TlLiCl2 (Cmcm) / r2SCAN / total magnetic moment per atom: 0.00 μB per atom
Gd2OBr2 (P-3m1) / r2SCAN+rVV10 / total magnetic moment per atom: 0.00 μB per atom